Calculated properties

* Au3 Ca1 Ga1 (space group Pa-3): r2SCAN elastic constant C11 97.7 GPa, elastic constant C12 54.9 GPa, elastic constant C44 37.8 GPa
* Al1 Ba2 Mg1 (space group Cmcm): r2SCAN elastic constant C44 20.2 GPa, elastic constant C55 8.2 GPa, elastic constant C66 10.5 GPa
* Ru5RhAl6 (space group Cmmm): r2SCAN elastic constant C11 387 GPa, elastic constant C12 125 GPa, elastic constant C13 150 GPa, elastic constant C22 388 GPa, elastic constant C23 149 GPa, elastic constant C33 362 GPa
* calcium zirconium trioxide (CaZrO3) (space group R-3): r2SCAN elastic constant C15 11.8 GPa
* Mg1 Ni2 Sc1 (space group Fm-3m): r2SCAN elastic constant C11 141 GPa, elastic constant C12 90.9 GPa, elastic constant C44 56.2 GPa
* Ba1 Na3 Sb3 Sr2 (space group Amm2): r2SCAN+rVV10 elastic constant C44 20.2 GPa, elastic constant C55 25.8 GPa, elastic constant C66 28.0 GPa
* CoFeS2 (space group Aem2): r2SCAN+rVV10 elastic constant C11 94.2 GPa, elastic constant C12 34.4 GPa, elastic constant C13 14.3 GPa, elastic constant C22 110 GPa, elastic constant C23 21.5 GPa, elastic constant C33 30.4 GPa
* C3H2AgN3O2 (space group P21/c): r2SCAN+rVV10 elastic constant C46 1.2 GPa
* Na1 O8 Pr1 Se2 (space group P-1): r2SCAN elastic constant C44 14.2 GPa, elastic constant C55 19.9 GPa, elastic constant C66 27.6 GPa, elastic constant C14 -4.8 GPa, elastic constant C15 -6.9 GPa, elastic constant C16 5.6 GPa
* As1 La8 Sb5 (space group I-4): r2SCAN+rVV10 elastic constant C16 -0.9 GPa
* Mn4 Na3 Te6 (space group C2/m): r2SCAN+rVV10 elastic constant C11 34.2 GPa, elastic constant C12 12.1 GPa, elastic constant C13 16.6 GPa, elastic constant C22 33.1 GPa, elastic constant C23 16.9 GPa, elastic constant C33 39.6 GPa
* Ba1 Fe2 Ho1 O5 (space group Pmma): r2SCAN+U elastic constant C44 46.0 GPa, elastic constant C55 43.4 GPa, elastic constant C66 119 GPa